Simulation summary

Ge$_{2}$B$_{2}$O$_{5}$ (space group No. 1) by r2SCAN meta-GGA (remark: without LO-TO splitting) -> highest Γ-point phonon frequency 1367 cm⁻¹
rock-salt RbCl, conduction-band electrons by HSE06 + spin-orbit coupling -> Seebeck coefficient at 900 K and a carrier concentration of 1e+18 cm⁻³ -527 uV/K, Seebeck coefficient at 900 K and a carrier concentration of 1e+19 cm⁻³ -331 uV/K, Seebeck coefficient at 900 K and a carrier concentration of 1e+20 cm⁻³ -150 uV/K
Dy$_{2}$O$_{2}$Te (space group No. 139) by r2SCAN + spin-orbit coupling -> intrinsic a-axis conductivity per unit relaxation time (σ$_{a}$/τ) at T = 900 K 0.0070 ×10¹⁸ per Ω m s, relaxation-time-normalized electrical conductivity of the undoped crystal parallel to the c axis at 900 K 0.00030 ×10¹⁸ per Ω m s
In$_{7}$Te$_{10}$ (space group No. 155), temp. 300 K by r2SCAN+rVV10 -> phonon thermal conductivity along the a axis 0.49 W m-1 K-1, b-direction phonon thermal conductivity k$_{ph}$ 0.49 W m-1 K-1, lattice thermal conductivity along the c axis 0.74 W m-1 K-1
ZrWMoO$_{8}$ (space group No. 156) by r2SCAN and r2SCAN+rVV10 (remark: signs depend on the cell's orientation) -> electronic part of the linear electro-optic coefficient r$_{22}$ 0.07 pm/V, electronic part of the linear electro-optic coefficient r$_{51}$ 0.00 pm/V, electronic part of the linear electro-optic coefficient r$_{13}$ 0.00 pm/V, electronic part of the linear electro-optic coefficient r$_{33}$ -0.22 pm/V
Nb$_{2}$CAs MAX phase by r2SCAN meta-GGA -> energy of the highest-frequency phonon mode 75 meV
Ba4Hf3O10 (space group I4/mmm) by r2SCAN meta-GGA -> static ε$_{r}$ 31.6
YAP (YAlO$_{3}$), Y 3d5/2 by HSE06 hybrid DFT -> binding energy with respect to the top of the valence band 153.34 eV
BaAgBi (space group P63/mmc) by r2SCAN+rVV10 -> average linear thermal expansion coefficient at 100 K 12.8 ×10⁻⁶ K⁻¹, average linear thermal expansion coefficient at 200 K 14.2 ×10⁻⁶ K⁻¹, average linear thermal expansion coefficient at room temperature 14.5 ×10⁻⁶ K⁻¹, average linear thermal expansion coefficient at 400 K 14.6 ×10⁻⁶ K⁻¹, average linear thermal expansion coefficient at 500 K 14.7 ×10⁻⁶ K⁻¹, average linear thermal expansion coefficient at 700 K 14.7 ×10⁻⁶ K⁻¹
NiAs-type MgTe (space group No. 194) by r2SCAN + spin-orbit coupling (remark: The undoped crystal's own electrons and holes change the coefficient by 10 μV/K or more up to 10¹⁸ per cm³ at 900 K, and the second set's often at heavier doping and lower temperature too. Those values hang on the gap, and on giving electrons and holes the same relaxation time. r2SCAN usually makes a gap too narrow. HSE06 gives these bands a gap of 1.24 eV) -> Seebeck coefficient α at 600 K without doping -491 uV/K, Seebeck coefficient α at 900 K without doping -359 uV/K
Ba2AlNbO6 (space group Fm-3m), at 300 K by r2SCAN meta-GGA -> wavenumber below which modes carry 50% of the heat in a polycrystal with 100 nm grains 101 cm⁻¹, wavenumber below which modes carry 90% of the heat in a polycrystal with 100 nm grains 339 cm⁻¹
P (space group No. 164) by r2SCAN + spin-orbit coupling (remark: The undoped crystal's own electrons and holes change the coefficient by 10 μV/K or more up to 10¹⁹ per cm³ at 600 K and up to 10²⁰ at 900 K, and the second set's often at heavier doping and lower temperature too. Those values, of which some even have their sign reversed, hang on the gap, and on giving electrons and holes the same relaxation time. r2SCAN usually makes a gap too narrow. HSE06 gives these bands a gap of 0.81 eV) -> equilibrium electron-hole pair density of the undoped crystal at room temperature 5.2e+16 cm⁻³, equilibrium electron-hole pair density of the undoped crystal at 600 K 4.2e+18 cm⁻³, equilibrium electron-hole pair density of the undoped crystal at 900 K 2.4e+19 cm⁻³